Calculated properties

At the anisotropic Eliashberg theory in r2SCAN level, Mg6B2N [P-6m2] (spin-orbit: if heavy) shows a superconducting transition temperature from anisotropic Eliashberg theory in r2SCAN, including any correction for spin-orbit coupling of 32.2 K. At the anisotropic Eliashberg theory in r2SCAN level, Sc3BN [R-3m] (spin-orbit: if heavy) shows a superconducting transition temperature from anisotropic Eliashberg theory in r2SCAN, including any correction for spin-orbit coupling of 0.5 K.